First-principles data

polar orthorhombic (space group No. 29) ZrO₂ with Si on 3.12% of cation sites and uncompensated V_O on 1.56% of the O sublattice, unstressed, one Zr₃₁SiO₆₃ SQS, +P to −P along the lowest unconstrained path located, 32 f.u. switched | r²SCAN (remark: not checked against measurements; may be too low; the saddle is unconfirmed; a path that begins at a vacancy wasn't tried) | switching barrier 58.9 meV per formula unit
HfO₂ (Pca2₁), (001) film, in-plane biaxial strain -2%, best (lowest) unconstrained path found for reversing P in 32 f.u. | HSE06 on r2SCAN+rVV10 geometries (remark: not checked against measurements) | switching barrier 36.1 meV per formula unit
wurtzite AlN with Gd on 41.7% of the cation sites, stress-free, one quasi-random Al28Gd20N48 cell, uniform polarization reversal through the layered hexagonal structure | GGA-PBEsol (remark: not checked against measurements) | switching barrier 167.0 meV per formula unit | energy of the reversed state relative to the start, with the dopants left in place -8.4 meV per formula unit
Gd,Si-codoped polar orthorhombic (Pca2_1) ZrO₂ with Gd on 12.5% and Si on 6.25% of the cation sites and compensating vacancies on 3.12% of the O sites, 0 GPa, one Zr₂₆Gd₄Si₂O₆₂ quasirandom supercell, spatially uniform +P to −P switching, cross-plane oxygen motion through Pbcm | r2SCAN+rVV10 (remark: not checked against measurements; the polar phase is strongly distorted) | switching barrier 171.8 meV per formula unit | energy of the reversed state relative to the start, with the dopants left in place 29.0 meV per formula unit | spontaneous polarization (half the charge switched along c) 76.7 μC/cm²
La,Ti-codoped polar orthorhombic (Pca2_1) Hf₀.₅Zr₀.₅O₂ with La on 6.25% and Ti on 3.12% of the cation sites and compensating vacancies on 1.56% of the O sites, fully relaxed, one Zr₁₅Hf₁₄La₂TiO₆₃ SQS, uniform switching through the tetragonal P4_2/nmc structure | HSE06 on r2SCAN+rVV10 geometries (remark: not checked against measurements) | switching barrier 27.3 meV per formula unit
Mg-doped polar orthorhombic Hf₀.₅Zr₀.₅O₂ (Pca2₁) with Mg on 3.12% of cation sites and charge-compensating vacancies on 1.56% of O sites, (111) epitaxial film, -2% biaxial strain, alloy modeled by one Zr₁₆Hf₁₅MgO₆₃ SQS, polarization reversal of 32 formula units along the lowest path found without constraints | r²SCAN (remark: not checked against measurements) | switching barrier 27.6 meV per formula unit
polar orthorhombic (Pca21) ZrO2 with Te on 6.25% of the cation sites, stress-free, one quasi-random Zr30Te2O64 cell, lowest unconstrained path found for polarization reversal in 32 formula units | HSE06 on r2SCAN+rVV10 geometries (remark: not checked against measurements) | switching barrier 57.8 meV per formula unit
cerium-doped Hf₀.₅Zr₀.₅O₂ in the polar Pca2_1 phase, Ce on 6.25% of cation sites, (111) film with εxx = εyy = -3% in the film plane, one Hf₁₅Zr₁₅Ce₂O₆₄ SQS supercell, homogeneous reversal, former spacer layers carrying the polarization afterwards and former polar layers acting as spacers | GGA-PBEsol (remark: not checked against measurements) | switching barrier 16.1 meV per formula unit | energy of the reversed state relative to the start, with the dopants left in place -1.4 meV per formula unit | spontaneous polarization (half the charge switched along c) 54.6 μC/cm²
Bi-doped polar orthorhombic ZrO₂ (Pca2₁) with Bi on 12.5% of cation sites and charge-compensating vacancies on 3.12% of O sites, 0 GPa, one Zr₂₈Bi₄O₆₂ quasirandom supercell, spatially uniform +P to −P switching, cross-plane oxygen motion through Pbcm | r²SCAN (remark: not checked against measurements) | switching barrier 160.9 meV per formula unit | energy of the reversed state relative to the start, with the dopants left in place 31.6 meV per formula unit | spontaneous polarization (half the charge switched along c) 72.0 μC/cm²
Ca-doped polar orthorhombic HfO₂ (Pca2₁) with Ca on 3.12% of cation sites and charge-compensating vacancies on 1.56% of O sites, (111) epitaxial film, +2% biaxial strain, alloy modeled by one Hf₃₁CaO₆₃ SQS, polarization reversal of 32 formula units along the lowest path found without constraints | GGA-PBEsol (remark: not checked against measurements; the path passes a structure below both polar states) | switching barrier 25.4 meV per formula unit
wurtzite Al₀.₇₅Sc₀.₂₅N alloyed with La at 16.7% of the cation sites, zero pressure, single Al₂₈Sc₁₂La₈N₄₈ SQS realization, uniform (no nucleation or domain walls) switching through the layered hexagonal structure | r²SCAN (remark: not checked against measurements) | switching barrier 189.3 meV per formula unit | energy of the reversed state relative to the start, with the dopants left in place -7.9 meV per formula unit | spontaneous polarization (half the charge switched along c) 104.1 μC/cm²
wurtzite GaN alloyed with Sc at 41.7% of the cation sites, ε = +1% (biaxial), (0001) film, Ga₂₈Sc₂₀N₄₈ SQS supercell, collective wurtzite-to-wurtzite inversion via the layered-hexagonal geometry | HSE06 on r2SCAN+rVV10 geometries (remark: not checked against measurements) | switching barrier 214.9 meV per formula unit
silicon-doped ZrO₂ in the polar Pca2_1 phase, Si on 3.12% of cation sites, zero external stress, one special quasi-random Zr₃₁SiO₆₄ cell, domain-wall-free switching with interchange of the spacer and polar layers | r²SCAN (remark: not checked against measurements) | switching barrier 14.5 meV per formula unit | energy of the reversed state relative to the start, with the dopants left in place 0.1 meV per formula unit | spontaneous polarization (half the charge switched along c) 45.0 μC/cm²
polar Pca2₁ phase of HfO₂ with 3.12 cat.% Al and 3.12 cat.% Ta, zero external stress, one special quasi-random Hf₃₀AlTaO₆₄ cell, domain-wall-free switching with interchange of the spacer and polar layers | GGA-PBEsol (remark: not checked against measurements) | switching barrier 65.5 meV per formula unit | energy of the reversed state relative to the start, with the dopants left in place -1.7 meV per formula unit | spontaneous polarization (half the charge switched along c) 52.2 μC/cm²
polar Pca2₁ phase of ZrO₂ with 3.12 cat.% Ca and 6.25 cat.% Ta, fully relaxed, one Zr₂₉Ta₂CaO₆₄ SQS, uniform switching through the tetragonal P4_2/nmc structure | r2SCAN+rVV10 (remark: not checked against measurements) | switching barrier 41.0 meV per formula unit | energy of the reversed state relative to the start, with the dopants left in place -3.2 meV per formula unit | spontaneous polarization (half the charge switched along c) 53.8 μC/cm²
wurtzite GaN alloyed with Gd at 8.33% of the cation sites, (0001) epitaxial film, -2% biaxial strain, alloy modeled by one Ga₄₄Gd₄N₄₈ SQS, polarization reversal of 48 formula units along the lowest path found without constraints | r²SCAN (remark: not checked against measurements) | switching barrier 98.9 meV per formula unit
wurtzite GaN alloyed with Sc at 25% of the cation sites, (0001) epitaxial film, -1% biaxial strain, alloy modeled by one Ga₃₆Sc₁₂N₄₈ SQS, polarization reversal of 48 formula units along the lowest path found without constraints | HSE06 on r2SCAN+rVV10 geometries (remark: not checked against measurements) | switching barrier 93.6 meV per formula unit
polar orthorhombic (Pca21) ZrO2 with Al on 3.12% of the cation sites, Gd on 3.12% of the cation sites and compensating vacancies on 1.56% of the O sites, stress-free, one quasi-random Zr30AlGdO63 cell, uniform polarization reversal with the polar and spacer layers swapping roles | HSE06 on r2SCAN+rVV10 geometries (remark: not checked against measurements) | switching barrier 23.3 meV per formula unit
wurtzite Ga₀.₇₅Sc₀.₂₅N alloyed with B at 2.08% of the cation sites, zero pressure, single Ga₃₅Sc₁₂BN₄₈ SQS realization, uniform (no nucleation or domain walls) switching through the layered hexagonal structure | r²SCAN (remark: not checked against measurements) | switching barrier 270.0 meV per formula unit | energy of the reversed state relative to the start, with the dopants left in place -0.3 meV per formula unit
polar orthorhombic (Pca21) ZrO2 with Y on 6.25% of the cation sites and compensating vacancies on 1.56% of the O sites, (001) film at 0% biaxial strain, one quasi-random Zr30Y2O63 cell, uniform polarization reversal with oxygen crossing the cation planes, through Pbcm | r2SCAN+rVV10 (remark: not checked against measurements) | switching barrier 135.7 meV per formula unit | energy of the reversed state relative to the start, with the dopants left in place 2.5 meV per formula unit | spontaneous polarization (half the charge switched along c) 66.6 μC/cm²
wurtzite GaN with Lu on 8.33% of the cation sites, (0001) film at +1% biaxial strain, one quasi-random Ga44Lu4N48 cell, uniform polarization reversal through the layered hexagonal structure | GGA-PBEsol (remark: not checked against measurements) | switching barrier 441.9 meV per formula unit | energy of the reversed state relative to the start, with the dopants left in place 0.0 meV per formula unit | spontaneous polarization (half the charge switched along c) 124.5 μC/cm²
wurtzite Al0.67Sc0.33N with Be on 4.17% of the cation sites and O on 4.17% of the anion sites, stress-free, one quasi-random Al30Sc16Be2N46O2 cell, uniform polarization reversal through the layered hexagonal structure | r2SCAN+rVV10 (remark: not checked against measurements) | switching barrier 91.3 meV per formula unit | energy of the reversed state relative to the start, with the dopants left in place 1.8 meV per formula unit | spontaneous polarization (half the charge switched along c) 108.8 μC/cm²
wurtzite GaN co-doped with Mg (12.5% of cation sites) and Hf (12.5% of cation sites), zero pressure, single Ga₃₆Mg₆Hf₆N₄₈ SQS realization, uniform (no nucleation or domain walls) switching through the layered hexagonal structure | GGA-PBEsol (remark: not checked against measurements) | switching barrier 259.7 meV per formula unit | energy of the reversed state relative to the start, with the dopants left in place -2.3 meV per formula unit | spontaneous polarization (half the charge switched along c) 123.1 μC/cm²
wurtzite ZnO alloyed with Mg at 33.3% of the cation sites, (0001) epitaxial film, -2% biaxial strain, alloy modeled by one Zn₃₂Mg₁₆O₄₈ SQS, polarization reversal of 48 formula units along the lowest path found without constraints | r2SCAN+rVV10 (remark: not checked against measurements) | switching barrier 68.3 meV per formula unit
wurtzite Ga₀.₇₅Sc₀.₂₅N alloyed with Y at 4.17% of the cation sites, zero pressure, single Ga₃₄Sc₁₂Y₂N₄₈ SQS realization, uniform (no nucleation or domain walls) switching through the layered hexagonal structure | r²SCAN (remark: not checked against measurements) | switching barrier 254.0 meV per formula unit | energy of the reversed state relative to the start, with the dopants left in place 3.9 meV per formula unit
polar Pca2₁ phase of ZrO₂ with 3.12 cat.% Lu and 3.12 cat.% Ta, unstressed, one Zr₃₀LuTaO₆₄ SQS, +P to −P along the lowest unconstrained path located, 32 f.u. switched | r²SCAN (remark: not checked against measurements) | switching barrier 35.8 meV per formula unit
wurtzite AlN with Ca on 8.33% of the cation sites and Si on 8.33% of the cation sites, (0001) film at -3% biaxial strain, one quasi-random Al40Ca4Si4N48 cell, lowest unconstrained path found for polarization reversal in 48 formula units | GGA-PBEsol (remark: not checked against measurements) | switching barrier 87.0 meV per formula unit
wurtzite Al₀.₈₃Sc₀.₁₇N alloyed with Gd at 8.33% of the cation sites, zero pressure, single Al₃₆Sc₈Gd₄N₄₈ SQS realization, uniform (no nucleation or domain walls) switching through the layered hexagonal structure | r2SCAN+rVV10 (remark: not checked against measurements) | switching barrier 170.8 meV per formula unit | energy of the reversed state relative to the start, with the dopants left in place 4.0 meV per formula unit
polar Pca2₁ phase of HfO₂ with 6.25 cat.% In and 6.25 cat.% Ta, fully relaxed, one Hf₂₈In₂Ta₂O₆₄ SQS, uniform switching through the tetragonal P4_2/nmc structure | GGA-PBEsol (remark: not checked against measurements) | switching barrier 75.8 meV per formula unit | energy of the reversed state relative to the start, with the dopants left in place -1.5 meV per formula unit | spontaneous polarization (half the charge switched along c) 54.0 μC/cm²
wurtzite Ga₀.₇₅Sc₀.₂₅N alloyed with Gd at 16.7% of the cation sites, zero pressure, single Ga₂₈Sc₁₂Gd₈N₄₈ SQS realization, uniform (no nucleation or domain walls) switching through the layered hexagonal structure | r2SCAN+rVV10 (remark: not checked against measurements) | switching barrier 181.2 meV per formula unit | energy of the reversed state relative to the start, with the dopants left in place -4.6 meV per formula unit
wurtzite GaN co-doped with Ca (4.17% of cation sites) and Si (4.17% of cation sites), unstressed, one Ga₄₄Ca₂Si₂N₄₈ SQS, +P to −P along the lowest unconstrained path located, 48 f.u. switched | r2SCAN+rVV10 (remark: not checked against measurements) | switching barrier 112.6 meV per formula unit
wurtzite GaN, (0001) film at -1% biaxial strain, uniform polarization reversal through the layered hexagonal structure | RPA@r2SCAN on r2SCAN+rVV10 geometries (remark: not checked against measurements) | switching barrier 656.4 meV per formula unit